DFT results

With DFT-r2SCAN, we obtain for Ca2Pt4AgSb3 (space group P-4m2, No. 115) a calculated band-gap energy of 0.0 eV.

Calculations on CsAmI6 (space group R-3m, No. 166) with DFT-HSE06 yield a calculated band-gap energy of 0.0 eV.

With DFT-r2SCAN, we obtain for Sc2PdIn (space group P4/mmm) a calculated band-gap energy of 0.0 eV.

Calculations on scheelite-type lanthanum orthoarsenate with DFT-HSE06 yield a calculated band-gap energy of 6.3 eV.